First-principles data

When an O atom (bonded to 1 Ga and 3 Zn; 3.21 Å from the defect) at an O vacancy (charge 0; the missing O was bonded to 1 Ga and 2 Zn; nearest metals Zn at 1.6 Å, Zn at 1.6 Å, Ga at 1.6 Å, Zn at 3.3 Å and Zn at 3.4 Å) in amorphous Ga-Zn-O with Ga:Zn = 1:2 is calculated with r2SCAN (remark: such values missed their lab check; a learned potential made the glass), the ¹⁷O quadrupole coupling constant (C_Q) is -2.81 MHz and the asymmetry η_Q of the quadrupole coupling tensor is 0.70. When single S adatom on a freestanding 1T-PtSe2 monolayer is calculated with r2SCAN+rVV10 (remark: depends on the cell's size; not checked against measurements), the E_f^0 referenced to α-sulfur is 0.53 eV. We ran HSE06 on an O vacancy with added F near the SiO2/Si(001) interface (model 3) (d_int = 0.3 Å (in Si, from interface #1)) (remark: one site in one model; not checked against measurements) and found that its fluorine binding energy at ε_F = ε_VBM(Si), taking interstitial F at a depth of 8.1 Å in Si as the reference (positive when binding is favourable) is 1.86 eV, its E_b (relative to F_i at 8.1 Å depth in Si, E_F = E_V + E_g/2 of Si, positive if bound) is 1.86 eV and its fluorine binding energy relative to its interstitial position 8.1 Å into the silicon (Fermi energy at the conduction-band minimum of Si, positive if favourable) is 1.75 eV. We ran r2SCAN+rVV10 on rev-vdW-DF2 geometries on an ordered monolayer of the sulfonic acid C18H38O3S (R-SO3H → RSO3* + ½ H2, R = octadecyl) on adsorbate-free NiAl(110) (molecular coverage 4.33 nm⁻², 1 per periodic cell) (remark: not checked against measurements) and found that its monolayer formation energy per molecule from the uncoated substrate and the vapor (negative values favorable) is -3.28 eV and its substrate workfunction (WF) before SAM deposition is 4.90 eV. We ran r2SCAN on one impact of a neutral 35 eV Ar atom on surface obtained by adding 13.5 F atoms per nm² to pristine Si(100) with tilted dimers in p(2×2) order (normal-incidence trajectory, lateral offset 0.72 Å from F (1.0 Å above top) and 1.81 Å from Si (0.2 Å below top), T = 0 K, evaluated when the force on the projectile is greatest) (remark: not checked against measurements; one trajectory, not a mean) and found that its potential energy U, with U = 0 for the slab at rest and the projectile infinitely far away is 11.65 eV. We ran HSE06 on r2SCAN geometries on an O atom (bonded to 3 In; to 3 In and 1 Zn without the defect; 1.52 Å from the defect) at interstitial H (charge +1; as a hydroxyl; nearest metals In at 2.6 Å, In at 2.7 Å, In at 2.7 Å, Zn at 2.8 Å and In at 2.9 Å) in amorphous In-Zn-O with In:Zn = 2:1 (remark: such values missed their lab check; a learned potential made the glass; includes a lasting rearrangement of the glass) and found that its ¹⁷O quadrupole coupling constant (C_Q) is 3.05 MHz. We ran r2SCAN on Ta on Si's site at the C core of the basal 90° Shockley partial in SiC (P63mc) (4H polytype, Burgers vector 1/3⟨1-100⟩, line along ⟨11-20⟩, glide plane (0001), core structure: glide set, with the single-period reconstruction, one defect per 12.3 Å of line) and found that its d_NN(Ta), bulk, q = +1 is 2.02 Å and its Löwdin partial charge of Ta in the bulk for the +1 charge state is 1.27 e. When SiHCl2 on Si-precovered (13.4 nm⁻²) Ni-terminated δ-Ni2Si(100), b<a<c (cell cross-section 1.05 nm^2) is calculated with RPBE//rev-vdW-DF2 (remark: the same calculation in rev-vdW-DF2 missed its lab check on clean surfaces; the surface itself rearranges), the formation energy taking HCl(g), SiH4(g) and H2(g) as reference states is -1.90 eV and the coverage-induced change in adsorption energy from the clean surface (positive if weaker) is 0.43 eV. When a Hf–Si defect pair (Hf_Zr–Si_Zr) in m-ZrO2 (charge -1, spin 1/2, about C1 symmetry, nucleus: O with 1 Si at 1.67 Å and 2 Zr at 2.12 to 2.20 Å, 1.67 Å from the atom with the most spin) is calculated with DD-PBE0 on HSE06 geometries, the ¹⁷O A_iso is -50.4 MHz, the anisotropic part b of the ¹⁷O hyperfine interaction (A∥ = a_iso + 2b) is -9.51 MHz, the ¹⁷O quadrupolar coupling constant C_Q is -2.84 MHz and the spin-up minus spin-down electron count in the atom's Voronoi cell is 0.057 electrons. We ran HISS on O-site vacancy in 14:1 In:Si amorphous oxide (cation atomic ratio) (remark: a learned potential made the glass; not checked against measurements; leaves out sites that trap nothing; some of its traps are shallow in r2SCAN, and may ionise in a larger cell) and found that its site-to-site standard deviation of the +2/0 thermodynamic transition level is 0.51 eV, its σ of ε(+2/0) over sites, after any downhill hop at each charge is 0.36 eV and its σ[ε(+2/0)] over sites, both charges kept on one site is 0.32 eV. We ran r2SCAN on HSE06 geometries on an Al–F defect pair (Al_Si–F_O) in zircon-type HfSiO4 (charge +1, spin 1/2, about C1 symmetry, nucleus: Al with 3 O at 1.68 to 1.79 Å and 1 F at 1.73 Å, part of the defect, 1.79 Å from the atom with the most spin) and found that its e²qQ/h of ²⁷Al is -19.4 MHz and its spin-up minus spin-down electron count in the atom's Voronoi cell is -0.005 electrons. When an H atom (no metal; nearest O at 2.42 and 2.93 Å; H at 0.748 Å) at an O vacancy with two H 2.4 and 2.7 Å away (charge +1; as H2; the missing O was bonded to 1 In, 1 Ga and 1 Zn; the metals nearest to the vacant site are Ga at 2.0 Å, Zn at 2.0 Å, In at 2.9 Å, Ga at 3.1 Å and Ga at 3.2 Å) in amorphous InGaZnO_x (In/Ga/Zn molar ratio 1/2/1) is calculated with HSE06 on r2SCAN geometries (remark: not checked against measurements; a learned potential made the glass; this form is never the stable one in HSE06), the ¹H isotropic hyperfine coupling constant is 3.3 MHz, the principal ¹H hyperfine coupling constant of least magnitude is 0.1 MHz, the ¹H hyperfine coupling tensor principal component (intermediate in magnitude) is -2.7 MHz and the largest-magnitude eigenvalue of the ¹H hyperfine matrix is 12.5 MHz. We ran r2SCAN on N in an interstitial position in ZrHfO4 (Pc, #7) (spin state with total moment 1 μB for defect charge +2 and 0 μB for defect charge +1, metastable form of the defect at charge +1) (remark: from an extrapolated curve; such barriers missed their lab check, and real ones can be far lower) and found that its Marcus activation energy for electron capture by the defect in charge state +2 is 0.88 eV. When anatase-type TiO2 doped with 1 Ti-site In and 1 O-site Cl per 16 formula units (lowest-energy arrangement found, relaxed stress-free, SG Pm, a ≤ b per the ideal anatase lattice, single domain at 0 K with strain fixed) is calculated with PBEsol (remark: the same calculation in r2SCAN+rVV10 missed its lab check; the cell is polar, so this may be a frozen ferroelectric's response), the orientationally averaged static dielectric constant is 67.6, the static dielectric constant along a is 61.4, the b-axis static dielectric constant is 113 and the c-axis static dielectric constant is 28.1. We ran DD-r2SCAN on a Si–vacancy defect pair (Si_Ga–V_Ga) in alpha-GaN (ground-state structure at each charge state q) (remark: not checked against measurements) and found that its min eig(P_ij), elastic dipole tensor, q = -2, E_F − E_VBM = 0 (positive for expansion) is -5.4 eV, its P_2 (principal elastic dipole components ordered P_1 ≤ P_2 ≤ P_3, positive = expansive), q = -2, E_F = E_VBM is -1.6 eV and its largest principal elastic dipole component, q = -2, Fermi level referenced to and set at the VBM (positive sign for lattice dilation) is -1.6 eV. We ran rev-vdW-DF2 on r2SCAN+rVV10 geometries on the reaction Nb-O + HF → Nb-F + H-O of one molecule with one Nb-O bond in amorphous Nb2O5 (at one 3.99 Å bond picked for a low transition state, with the attacked Nb bonded to 6 O, and the leaving O to 2 Nb at angles of 55° and 167° to the bond) (remark: the same calculation in r2SCAN+rVV10 missed its lab check on reaction energies; a learned potential made the glass; other bonds change too; the search is unsure in glasses with a metal; the molecule falls apart with no barrier; the attacked bond doesn't fully break; counted from a lower form of the glass) and found that its E(product) − E(empty glass) − E(free molecule) is -1.25 eV. When a F–Ti defect pair (F_O–Ti_Hf) in ferroelectric orthorhombic HfO2 (charge 0, spin 1/2, on the O site with 3 Hf at a mean 2.10 Å, about C1 symmetry, nucleus: Hf with 7 O at 2.04 to 2.24 Å, 3.9 Å from the atom with the most spin) is calculated with PBEsol on HSE06 geometries (remark: the electron may be partly the host's own), the spin-up minus spin-down electron count in the atom's Voronoi cell is 0.004 electrons. When the recoil ejection of WH from the surface of clean W(110) + 10.6 H/nm² (kick along the outward normal to the entire WH group with the ligands it shares with neighbours, 10 W–W, 2 W–H and 2 H–W surface bonds, W 1.06 Å beneath the top atom, cell area 0.85 nm², 0 K) is calculated with r2SCAN, the average W-W bond length to the surface before the kick is 2.90 Å, the mean length of its W-H bonds to the surface before the kick is 1.99 Å, the mean length of its H-W bonds to the surface before the kick is 2.06 Å, the length of the group's internal W-H bond before the kick is 1.89 Å, the net Bader charge on the group before the kick is -0.06 e and the q_Bader of the kicked W (before the kick) is 0.36 e. We ran RPBE on diffusion of the pair of substitutional Sb and a vacancy on Si sites along the (103)[010] symmetric tilt grain boundary in C11b MoSi2 (remark: not checked against measurements) and found that its migration energy barrier in the [010] direction is 1.55 eV, its migration energy barrier in the [-301] direction is 2.35 eV, its minimum migration barrier over directions, relative to the bulk value is 0.66 eV and its migration barrier in the easiest direction minus the bulk's, plus the segregation energy is -0.56 eV. We ran r2SCAN on (311) cleavage of Ru (Fm-3m, #225) (split where the atomic layer spacing is 1.14 Å) (remark: r2SCAN probably overstates the clean faces' magnetism) and found that its rigid decohesion energy at an opening of 0.15 Å is 0.170 J/m², its rigid decohesion energy at an opening of 0.3 Å is 0.584 J/m², its rigid decohesion energy at an opening of 0.45 Å is 1.124 J/m², its rigid decohesion energy at an opening of 0.6 Å is 1.711 J/m², its rigid decohesion energy at an opening of 0.8 Å is 2.492 J/m² and its rigid decohesion energy at an opening of 1.05 Å is 3.389 J/m². We ran r2SCAN with semicore states on an In atom (bonded to 6 O at 2.13 to 2.27 Å) in amorphous In-Zn oxide (In:Zn = 1:3) (defect-free, quenched sample 6) (remark: such values missed their lab check, which had only other elements; a learned potential made the glass) and found that its C_Q (e²qQ/h) of ¹¹⁵In is -133 MHz. When the reaction O-Mn(iPr-amd)* + H2O + H2O → O-Mn(OH)* + HiPr-amd + H2O (co-reactant's ligand exchange; following O-H* + Mn(iPr-amd)2 → O-Mn(iPr-amd)* + HiPr-amd; the grafted Mn is bonded to one O and one OH of the surface; iPr-amd = N,N'-diisopropylacetamidinato) on α-cristobalite SiO2(101) with single silanols (one OH per surface Si) at 4.9 per nm² (periodic surface cell, 1.63 nm²) is calculated with r2SCAN+rVV10, the q_B(reacting Mn, TS) is 1.50 e. We ran harmonic transition-state theory on RPBE//rev-vdW-DF2 on the reaction Ir(cod)(Cp)* → Ir(cyclo[CCH2CH2CHCHCH2CH2CH])(Cp)* + H* on Ir(211) precovered with 7.7 O per nm² (1.82 nm² cell, cod: 1,5-cyclooctadiene) (remark: the barrier may be too high, as the path starts above the reactants' lowest state; the barrier may be too low, as DFT didn't follow the whole path; any barrier to entering the layer is left out; DFT didn't follow the whole path; may be too fast, as any rise to the separated fragments isn't counted) and found that its decadic logarithm of the reactive sticking coefficient at 300 °C in the absence of blocking by the layer is -22.3. When interstitial Re in NbB2 (P6/mmm) is calculated with r2SCAN (remark: not checked against measurements; the ideal crystal is unstable in this method; it pushes an atom of B off its site), the heat of solution of Re from bulk rhenium is 8.57 eV.